Calculations on the (10-10) surface of La6AlTe2 (P-62m) (14.9 Å film) with HSE (remark: doubtful: it includes the strain energy of another functional's geometry) yield a surface formation energy of 0.58 J m⁻².

With GGA-PBEsol, we obtain for the (110) surface of VInF3 (C2/m) (11.1 Å film) a surface formation energy of 0.31 J m⁻².

Calculations on a La4RuIr(010) slab (#65) (slab thickness = 14.2 Å) with r²SCAN+SOC yield a surface formation energy of 0.73 J m⁻².

With r²SCAN, we obtain for the (11-20) surface of TaTi2O6 (P-31m) (7.4 Å film) a surface formation energy of 1.19 J m⁻².

With optB86b-vdW, we obtain for a CaBiO2I(100) slab (#107) (slab thickness = 9.9 Å) (remark: doubtful: it includes the strain energy of another functional's geometry) a surface formation energy of 0.91 J m⁻².

Calculations on a ZrTi2Ni9(0001) slab (#166) (slab thickness = 12.5 Å) with r²SCAN yield a surface formation energy of 2.48 J m⁻².

With r²SCAN+rVV10, we obtain for a La2ZnCrO6(11-20) slab (#148) (slab thickness = 5.5 Å) (remark: doubtful: it includes the strain energy of another functional's geometry) a surface formation energy of 1.12 J m⁻².

With PET-MAD-S 1.6 (machine-learned potential), we obtain for a La4AsTe3(10-10) slab (#166) (slab thickness = 6.4 Å) a surface formation energy of 1.00 J m⁻².